Computed values

scalar-relativistic r²SCAN run on neutral Te atom interacting with a neutral Re atom in vacuum, lowest-energy state found, separate α and β spatial orbitals (remark: spin-contaminated, so the true ground state's may differ) finished: net number of unpaired spins (0.45 Å apart) = 1, net number of unpaired spins (0.5 Å apart) = 1
scalar-relativistic CCSD(T) run on neutral Nb atom interacting with a neutral Sb atom in vacuum, lowest-energy state found, separate α and β spatial orbitals (remark: unlike r2SCAN's) finished: net number of unpaired spins (0.4 Å apart) = 0.00, net number of unpaired spins (0.45 Å apart) = 0.00, net number of unpaired spins (1.8 Å apart) = 2